According to PBEsol, LaPdGa (P$\bar{6}$m2, No. 187) has a calculated electronic band gap of 0.00 eV. According to PET-MAD-S 1.6 (machine-learned potential), Ag$_{3}$InAl$_{2}$Se$_{6}$ (I$\bar{4}$, No. 82) has a formation energy from the elements of -0.67 eV atom⁻¹. At the HSE06 level, Ti$_{2}$MoSi$_{2}$ (P4/mbm, No. 127) shows a cell volume per atom of 14.6 A^3/atom. At the PBEsol+DMFT level, MnCu4Cd5 (P4/mmm) shows a largest paramagnetic-state d-shell local moment at long times of 3.289 μ_B and a largest unscreened (instantaneous) d-shell local moment of 3.428 μ_B. According to HSE06, monoclinic gallium(III) sulfide (Cc, No. 9) has a min. S–1NN distance of 2.200 Å and a d$_{max}$ from S to its first coordination shell of 2.336 Å. At the PBEsol level, In$_{8}$GaSi (P1, No. 1) shows a cell volume per atom of 24.0 A^3/atom. At the r2SCAN level, BaCa$_{3}$Sn$_{2}$Sb$_{4}$ (C2, No. 5) shows a length of lattice vector a of 8.689 Å, a b of 9.402 Å, a length of lattice vector c of 8.669 Å, a crystal density of 5.198 g/cm3, an average nearest-neighbour interatomic distance of 3.179 Å and a β angle of the conventional unit cell of 117.6 degrees. At the r2SCAN+rVV10 level, W2Mo2Se3Te5 (P3m1) (-4.5% biaxial strain in the (0001) plane) shows a directional harmonic mean hole mass ⟨1/m$_{h}$*⟩⁻¹ of 0.554 m0 and a mean in-plane normal stress in the tension-positive convention of -9.674 GPa. According to rVV10, MoW$_{3}$Se$_{7}$Te (P3m1, No. 156) has an average electron effective mass of 0.63 m0. At the SG4 level, NaMg$_{2}$AlSe$_{4}$ (I$\bar{4}$2m, No. 121) (remark: without LO-TO splitting) shows a highest Γ-point phonon frequency of 364 cm⁻¹. According to r2SCAN, HfTiVTa2C5 (Pm) ((001) in-plane biaxial strain of +1.6%) has a density of states within about 0.4 eV of the Fermi energy of 0.315 states/eV per atom, a total energy per atom referenced to zero strain of 10.04 meV atom⁻¹ and a mean in-plane normal stress in the tension-positive convention of 9.046 GPa. According to SevenNet-0 (machine-learned potential), Rh3CuAl4 (P4/mmm) (remark: without LO-TO splitting) has a highest Γ-point phonon frequency of 355 cm⁻¹. At the OFR2 level, Ba3Ni2O6 (I4/mmm) shows a spin polarization near E$_{F}$ of 21.48 % and a largest local spin magnetic moment μ$_{spin}$ of 0.762 μ_B. At the PBEsol level, Zr$_{5}$Rh$_{4}$Co (P4/mmm, No. 123) shows a density of states within about 0.2 eV of the Fermi energy of 0.960 states/eV per atom. According to PBEsol, Ti$_{3}$Se$_{4}$ (C2/m, No. 12) (at 4 GPa) (remark: doubtful) has a largest local spin magnetic moment μ$_{spin}$ of 0.000 μ_B. At the revPBE0 level, CaMnF$_{6}$ (R$\bar{3}$, No. 148) (remark: doubtful: it relaxed to a cell whose proportions differ from the given one's by over 8%) shows a largest local spin magnetic moment μ$_{spin}$ of 2.879 μ_B.